Within DFT (r2SCAN), a silicon substitutional on nitrogen (site 1 of 5) in Al2Ga2BN5 in Imm2, #44 (Si doping level: 20%) is found to have a unit cell dimension a of 3.016 Å, a b-axis lattice constant of 2.993 Å, a length of lattice vector c of 24.77 Å, a ⟨d_NN⟩ (dopant site, 4-fold coordination) of 2.422 Å and a lattice volume change on a per-atom basis of 14.04 %.